Simulation summary

Calculations on tetragonal TiVN (P4/nmm) with SOGGA yield a formation energy from the elements of -1.35 eV/atom.

With rVV10, we obtain for RbPN2 (Fd-3m) a formation energy from the elements of -0.51 eV/atom.

With DFT (r2SCAN), we obtain for monoclinic LuHTeSe (Pm) (remark: doubtful: it includes the strain energy of another functional's geometry) a formation energy from the elements of -1.07 eV/atom.

Calculations on orthorhombic ordered BaTe0.2Se0.8 (Immm) with DFT (LDA) (remark: doubtful: it includes the strain energy of another functional's geometry) yield a formation energy from the elements of -1.99 eV/atom.

Calculations on In4PAsSb2 (Cm) with DFT (r2SCAN) yield a formation energy from the elements of -0.27 eV/atom.

Calculations on orthorhombic Pb2OFBr (Cmme) with SevenNet-0+D3(BJ) (machine-learned potential) yield a formation energy from the elements of -1.62 eV/atom.

With SCAN+rVV10, we obtain for rhombohedral ordered LiSn0.5Ge0.5Br3 (R3) (remark: doubtful: it includes the strain energy of another functional's geometry) a formation energy from the elements of -1.26 eV/atom.

Calculations on Cd2Zn2SeTe3 (Cm) with DFT (LDA) (remark: doubtful: it includes the strain energy of another functional's geometry) yield a formation energy from the elements of -0.39 eV/atom.

Calculations on monoclinic PtBr3I (C2/m) with r2SCAN+D3(BJ) yield a formation energy from the elements of -0.52 eV/atom.

With r2SCAN+SOC, we obtain for tetragonal TiNbAu (P4/nmm) a formation energy from the elements of -0.34 eV/atom.

Calculations on trigonal TiSnTaS6 (P3m1) with HSE06+D3(BJ) yield a formation energy from the elements of -1.12 eV/atom.

With hybrid DFT (HSE06), we obtain for rhombohedral CdGaBiTe (R3m) (remark: doubtful: it includes the strain energy of another functional's geometry) a formation energy from the elements of -0.29 eV/atom.

With DFT (r2SCAN), we obtain for monoclinic Ba3Pd3Zn3GaSi2 (Cm) a formation energy from the elements of -0.52 eV/atom.

With hybrid DFT (HSE06), we obtain for cubic TaRhRuCu (F-43m) a formation energy from the elements of -0.42 eV/atom.

Calculations on tetragonal Zr8LiPdAg2 (I4/mmm) with DFT (LDA) (remark: doubtful: it includes the strain energy of another functional's geometry) yield a formation energy from the elements of -0.14 eV/atom.

With DFT (r2SCAN), we obtain for orthorhombic ordered Ga0.25In0.75Sb0.75As0.25 (Pmm2) a formation energy from the elements of -0.25 eV/atom.

Calculations on orthorhombic Mn4Fe3Ni (Fmm2) with MACE-MPA-0 (machine-learned potential) yield a formation energy from the elements of 0.02 eV/atom.

Calculations on Mg5Se4Te (R3m) with SevenNet-0 (machine-learned potential) yield a formation energy from the elements of -1.17 eV/atom.

Calculations on trigonal ordered In0.5Ga1.5Sb (P-3m1) with hybrid DFT (HSE06) yield a formation energy from the elements of 0.07 eV/atom.

With optB88-vdW, we obtain for monoclinic In2SiGeO7 (P2_1) (remark: doubtful: it includes the strain energy of another functional's geometry) a formation energy from the elements of -2.13 eV/atom.

Calculations on Ba2ScRuO6 (Fm-3m) with DFT (r2SCAN) (remark: not the ground state) yield a formation energy from the elements of -2.77 eV/atom.

Calculations on trigonal Pb2ZnSSe2 (P-3m1) with hybrid DFT (HSE06) yield a formation energy from the elements of -0.54 eV/atom.

Calculations on monoclinic ordered Rb0.5K0.5O (C2/c) with SCAN+rVV10 yield a formation energy from the elements of -1.25 eV/atom.

With hybrid DFT (HSE06), we obtain for Nb2Co3Ni3 (C222) a formation energy from the elements of -0.16 eV/atom.